Within HSE06@PBE, a sheet of HfSn3Se8 in P-3m1, no. 164 (1 ML) is found to have a calculated band gap of 0.9 eV.
Li_i^0 in LiBaF3 in Pm-3m, no. 221 (pure-element reservoirs, 40-atom supercell) was studied in r²SCAN, where its formation energy equals 3.9 eV.
A sheet of CdZnCl4 in C2/m, no. 12 (1 ML) was studied in PBEsol+D3(BJ), where its electron affinity equals 3.3 eV.
SrCuMnAs2 in I-4m2, no. 119 was studied in SevenNet-l3i5 (machine-learned potential) (remark: doubtful: it relaxed to a cell whose proportions differ from the given one's by over 8%), where its elastic constant C44 equals 15.48 GPa, its Poisson's ratio (Hill average) equals 0.332, its longitudinal speed of sound in a polycrystal equals 3.588 km/s, its transverse speed of sound in a polycrystal equals 1.801 km/s and its elastic Debye temperature equals 219.2 K.
Within PBE, Ni_Al in Al3Zn in Pm-3m, no. 221 (substitution level 1/24) is found to have a density of states within about 0.4 eV of the Fermi level of 0.394 states/eV per atom.
The (11-20) face of CSi3 in R3m, no. 160 (slab thickness = 6.7 Å) was studied in Tersoff (force field), where its surface energy equals 1.2 J/m².
The (110) face of L10 NiCu in P4/mmm, no. 123 (slab thickness = 14.2 Å) was studied in r²SCAN, where its work function equals 4.8 eV.
Al_Ge in HfGeO4 in I4_1/a, no. 88 (doped with 12.5% aluminum) was studied in PBE, where its lattice constant a equals 4.890 Å, its lattice constant c equals 10.57 Å, its mean distance from the doped site to its 4 nearest neighbours equals 1.813 Å and its change in volume per atom equals -0.099 %.
LuNbO4 in P2_1, no. 4 was studied in PBE, where its bulk modulus equals 157 GPa.
A (0001) film of Zr3CN (ca. 10 Å thick, outermost carbon exchanged for oxygen) was studied in PBEsol, where its density of states within about 0.2 eV of the Fermi level equals 0.807 states/eV per atom.
Fe substituting for Zn (site 2 of 2) in Mg3CdZn2O6 in P3m1 (1 in 6) was studied in PBE (remark: doubtful), where its substitution energy equals 1.3 eV.
Co2PtAl in Pmmm, no. 47 was studied in PBEsol, where its Poisson's ratio (Hill average) equals 0.321, its longitudinal speed of sound in a polycrystal equals 5.326 km/s, its transverse speed of sound in a polycrystal equals 2.735 km/s and its elastic Debye temperature equals 395.6 K.
Within PBEsol, Mo_Ag^0 in Mo3Ag in P2/m, no. 10 (24-atom simulation cell) is found to have a density of states within about 0.4 eV of the Fermi level of 0.727 states/eV per atom.
The (010) face of orthorhombic Cd2SnO4 (slab thickness = 15.2 Å) was studied in MACE-MPA-0 (machine-learned potential), where its surface energy equals 0.8 J/m².
V_Si^0 (next to 4 Co and 6 Si) in PdCo3Si8 in Cmmm, no. 65 (24-atom simulation cell) was studied in PBE, where its density of states within about 0.4 eV of the Fermi level equals 0.377 states/eV per atom.
Al3P2As in Imm2 was studied in SevenNet-0 (machine-learned potential), where its lowest optical phonon at the zone centre (negative if imaginary) equals 115.7 cm⁻¹.